Calculated properties

Compound; Symmetry; System; Theory; Remark; Result
fluorinated monoclinic HfO2(-111), with 18.3 F per nm²; -; "reaction Hf(N2H4)* + N2H4(g) → Hf(N2H4)2* at a top Hf atom (originally bonded to 6 F; already out on the surface, 6.3 Å from its lattice site), in a rebuilt form of the surface, 1.31 nm² cell"; RPBE//r²SCAN+rVV10; "not checked against measurements; the surface has many rebuilt forms, and lower ones may exist; the surface is metastable, as it has a lower form"; reaction energy of the ligand's uptake -1.14 eV
4H-SiC; P63mc; B on Si's site next to Ge on Si's site, 4H polytype, charge 0, spin 1/2, on the hexagonal site of Si and the hexagonal site of Si, about C1 symmetry, nucleus: Si with 4 C at 1.86 to 1.89 Å, 1.86 Å from the atom with the most spin, the lower in isotropic coupling's size of 2 such; HSE06; -; "net spin within the atom's Voronoi cell 0.005 electrons; spin-up minus spin-down s occupation in the atom's PAW sphere -0.003 electrons; l = 1 component of the spin population in the atom's PAW sphere -0.007 electrons; d-projected spin magnetization within the atom's PAW sphere 0.009 electrons"
amorphous gallium-zinc oxide (2:1 Ga:Zn); -; Zn atom (bonded to 4 O at 1.85 to 2.06 Å), quenched, defect-free, sample ID 3; r²SCAN with semicore states; "such values missed their lab check; a learned potential made the glass"; QCC C_Q for Zn-67 -32.1 MHz
rutile GeO2 (P42/mnm) with a 4.17% Ce fraction on the Ge sublattice (1.5×10²¹ cm⁻³); -; neutral dopants repeated periodically, r2SCAN lattice constants of the undoped host, site symmetry mmm (D2h), SOC neglected; r2SCAN; "not checked against measurements; another form is close in energy, and other methods may prefer it"; "change in VBM energy due to doping, with the host atom cores as reference 0.011 eV; Bloch spectral weight of the VB edge 95 %; fraction of the valence band edge state on cerium 0.0 %; shift of the conduction band minimum on doping, referenced to the host atomic cores 0.276 eV; CBM spectral weight 88 %; Ce character at the bottom of the conduction band 0.2 %"
3C-GaP; -; Sb_Ga, total magnetization (μB): 0 for q = 0, 1 for q = -1; HISS; "from an extrapolated curve; such values missed their lab check"; "lattice relaxation energy in charge state -1, starting from the relaxed structure of charge state 0 0.36 eV; Huang–Rhys factor S for relaxation in charge state -1 from the geometry of charge state 0 37"
regular Hf–O bond near the interface of orthorhombic-phase HfO2(100) on amorphous SiO2; -; 0.6 Å into the orthorhombic HfO2 from interface 1, total charge 0, reaction: Hf-O + HF → Hf-F + H-O; r²SCAN+rVV10; "one path at one site in one model; not checked against measurements"; "activation barrier in the forward direction 0.43 eV; energy of the transition state relative to the final state 0.47 eV; ΔE_rxn -0.04 eV"
isolated Pt adatom on Au(111) under 1.5% biaxial compressive strain; -; -; transition-state theory on PBEsol with r²SCAN+rVV10's prefactor; not checked against measurements; "single-path hopping rate in the most favorable direction at 25 °C 1e+10 s⁻¹; single-path hopping rate in the most favorable direction at 100 °C 3e+10 s⁻¹; single-path hopping rate in the most favorable direction at 250 °C 1e+11 s⁻¹"
ruthenium substituted for silicon at the (114)[1-10] symmetrical tilt grain boundary in C11b-structured MoSi2; -; lowest-energy site, one solute atom per 0.81 nm²; r2SCAN; may not be fully relaxed; "solute-to-nearest-Si distance for the Ru solute 2.22 angstrom; solute-to-nearest-Mo distance for the Ru solute 2.67 angstrom; Bader charge of the ruthenium solute -1.37 e; on-site moment of the Ru solute by Hirshfeld population analysis 0.00 μB; Voronoi volume of the Ru solute 13.0 Å3"
reaction Si3H8* → SiH3SiH2* + SiH3* on the Co/Si termination of CoSi(100) precovered by CH2CHCH2 at 3.4 per nm²; -; slab cell with a surface area of 1.17 nm²; harmonic transition-state theory on optB88-vdW//rev-vdW-DF2; "the same calculation in rev-vdW-DF2 missed its lab check on clean surfaces' barriers; the layer rearranges into a higher form than its reference, and a lower one may exist; it may split as it lands; the barrier may be far too high, as the path may not begin at the reactant's lowest pose; a lower path, on which other bonds change too, may exist"; "log10 of the forward rate constant in s⁻¹ at 200 °C -14.0; log10 of the forward rate constant in s⁻¹ at 300 °C -9.6; log10 of the forward rate constant in s⁻¹ at 400 °C -6.4"
tetragonal InAlP2; P-4m2; Sn_P; DD-RSH-CAM; -; "d_min(Sn–Al), q = -1 2.57 angstrom; off-center displacement of Sn (charge state -1) 0.03 angstrom"
zinc blende Zn0.67Mg0.33O doped with Sc on 4.17% of cation sites, charge-compensated by cation vacancies on 2.08% of cation sites; -; zero pressure, one Zn29Mg16Sc2O48 SQS; PBEsol; not checked against measurements; total energy relative to the wurtzite structure 38.3 meV per formula unit
Al0.25Ga0.75N grown pseudomorphically on GaN(0001); -; "Ga atom (bonded to 3 N at 1.97 to 2.08 Å and 1 Ga at 2.66 Å; 1.8 Å from the defect's centre; 6.1 Å into the GaN from the interface at the Ga face (0001) of GaN) at an N vacancy (charge -1; 6.2 Å into the GaN from the interface at the N face (000-1) of GaN) in a stack"; HSE06 ΔSCF; "atoms' shifts narrowly missed their lab check; one small model of the interface; the alloy is an ordered stand-in"; ΔBE(Ga 2p) vs. the interior average of defect-free GaN -0.87 eV
OH-terminated α-cristobalite SiO2(101) with 4.9 single Si-OH groups per nm²; -; band of the O-H stretch of weakly hydrogen-bonded OH bonded to Si (one mode per cell) at the reacting site after the step O-SiMe3* + GaMe3 → O-GaMe2* + SiMe4 (earlier: SiMe3(NMe2) binds at O-H and loses NMe2 as HNMe2), 1.6 nm² per periodic cell; rev-vdW-DF2; "such values missed their lab check in r2SCAN+rVV10; the product may have lower forms"; harmonic frequency 3445 cm⁻¹
clean β-Si3N4(10-10) surface; -; "C atom (bonded to 3 H and Si; C-Si 1.87 Å) of intact adsorbed SiMe3(NMe2), coverage 0.76 × 10¹⁴ cm⁻²"; HSE06 ΔSCF on r²SCAN+rVV10 geometries; "not checked against measurements; a bond of the surface opens"; C 1s core-level shift relative to C bonded to 3 H and one Si in gas-phase SiMe3(NMe2) 1.17 eV
Pt monomer on Ru(10-10); -; -; transition-state theory on r²SCAN+rVV10 with PBEsol's prefactor; "this method missed its lab check on barriers; the slab's magnetism may be an artefact"; "rate constant k_hop(25 °C) per path, second easiest direction 6.8e-10 s⁻¹; rate constant k_hop(100 °C) per path, second easiest direction 1.3e-05 s⁻¹; rate constant k_hop(250 °C) per path, second easiest direction 1.0 s⁻¹; rate constant k_hop(400 °C) per path, second easiest direction 540 s⁻¹"
amorphous 4:1:1 indium-gallium-zinc oxide; -; O atom (bonded to 3 In and 1 Ga at 1.90 to 2.26 Å), quenched, defect-free, sample ID 5; LAK on r²SCAN geometries; "such values missed their lab check; a learned potential made the glass"; ¹⁷O quadrupolar coupling constant C_Q -2.57 MHz